Calculated properties

formula	symmetry	case	method	result	lab value
cesium hexachlororuthenate(IV)	Fm-3m	+1.5% uniaxial strain along [001]	CHGNet 0.3.0 (machine-learned potential)	strain energy per atom 0.170 meV atom⁻¹; uniaxial tensile stress (negative in compression) 0.078 GPa	-
CdSnO2	-	2D sheet	PBEsol	calculated band gap E_g 1.8 eV	-
zinc metastannate	C2/m	-	SevenNet-0 (machine-learned potential)	Hill shear modulus 41.96 GPa; E_Hill 112.2 GPa	-
Sr2ZrSnO6	P4/mbm	-	HSE06@PBE	calculated band gap E_g 4.6 eV	-
platinum disulfide	P-3m1	+2% biaxial strain in the (0001) plane, other dimensions held	LDA (VWN)	calculated band gap E_g 0.0 eV	unstrained PtS2 (P-3m1): band gap = 0.95 eV (layer-type structure)
TaWTiC3	C2/m	-	PET-OMat-S (machine-learned potential)	V/N 11 Å^3/atom	-
TiSiC2	R3m	-	PET-OMat-S (machine-learned potential)	elastic stiffness constant C44 30.18 GPa; ν (Hill average) 0.328; speed of sound (longitudinal, polycrystalline) 8.666 km/s; transverse sound velocity v_t of the polycrystalline aggregate 4.382 km/s; Debye temperature Θ_D from the average sound velocity 640.1 K	-
V2Bi2PbO9	Cmc2_1	-	PBE+U	E_form -2.0 eV atom⁻¹	-
W3GeSi5	Cm	+2.4% biaxial strain in the (001) plane	PBEsol	a 8.715 Å; lattice constant b 3.298 Å; lattice constant c 9.605 Å; density ρ 9.983 g cm⁻³; mean NN distance 2.621 Å; minimum first-shell distance around Si 2.604 Å	-
Ni2Ge	P63/mmc	at 4.5 GPa	BLYP	electronic DOS in a window of about ±0.2 eV centered on the Fermi energy 0.583 states/eV per atom	-
Ti2HfSr3O9	P4/mmm	-	r²SCAN	V/N 13 Å^3/atom	-
zirconium diselenide	-	2D sheet	PBEsol	mean NN distance 2.673 Å; thickness between the outermost atoms 3.160 Å; a 3.734 Å; mean bond length between the Zr site and its 6 nearest neighbours 2.673 Å	-